FePt2Ni9 [P4/mmm] was studied in BEEF-vdW, where its density of states within about 0.4 eV of the Fermi energy equals 1.227 states/eV per atom, its spin polarisation near the Fermi level equals -55.48 % and its maximum local spin moment equals 2.887 Bohr magnetons. The (001) surface of Ru4Ni3 [C2/m] (7.6 Å film) was studied in HSE06, where its density of states within about 0.2 eV of the Fermi energy equals 0.861 states/eV per atom. Within AM05, the (10-10) face of Ga4Cu2NiSr [R-3m, no. 166] (film 3.6 angstroms in thickness) (remark: doubtful: it includes the strain energy of another functional's geometry) is found to have a γ_surf of 1.27 J m⁻². Zr substituting for Hf in Hf2AlGe4 [P-4m2] (1 in 8) was studied in r²SCAN+SOC, where its density of states within about 0.4 eV of the Fermi energy equals 0.255 states/eV per atom. A neutral S vacancy (VS) (next to 2 Sn and 1 Ti) in Sn3TiS8 [R-3m, no. 166] (24 atoms per supercell, pure elements as reference) was studied in optB88-vdW (remark: doubtful: it includes the strain energy of another functional's geometry), where its defect formation energy equals 1.19 eV. Ga2PbO4 [Fd-3m, no. 227] was studied in HSE06, where its formation energy from the elements equals -1.54 eV/atom. Within r²SCAN+D3(BJ)-ATM, Sb at the Ta position (SbTa) in ferroelectric lithium tantalate [R3c, no. 161] (1/14 substitution) is found to have a calculated largest gap near E_F of 4.392 eV and a calculated energy gap between occupied and unoccupied states of 4.392 eV. When undoped LiTaO3 (R3c) is measured, the band gap is 4.7 eV. Within r²SCAN+D3(BJ), neutral antisite Cu on the In sublattice (CuIn) in In2Cu9Sc [C2/m, no. 12] (36-atom supercell) is found to have a density of states within about 0.4 eV of the Fermi energy of 0.452 states/eV per atom. The (100) face of UPS [P4/nmm, no. 129] (film 3.7 angstroms in thickness) was studied in PBEsol+SOC, where its density of states within about 0.2 eV of the Fermi energy equals 1.596 states/eV per atom, its maximum local spin moment equals 2.093 Bohr magnetons and its maximum absolute site-resolved orbital moment m_orb equals 2.251 Bohr magnetons. Zr4HfC5 [C2/m, no. 12] was studied in r²SCAN+SOC, where its density of states within about 0.4 eV of the Fermi energy equals 0.135 states/eV per atom. Within HSE06, the (100) face of Al2Pt5Mg [I4/mmm, no. 139] (film 8.0 angstroms in thickness) (remark: doubtful: it includes the strain energy of another functional's geometry) is found to have a γ_surf of 1.76 J m⁻². The (10-10) face of GaNi2Ca [P6_3/mmc, no. 194] (film 3.5 angstroms in thickness) was studied in HSE06 (remark: doubtful), where its density of states within about 0.2 eV of the Fermi energy equals 0.593 states/eV per atom.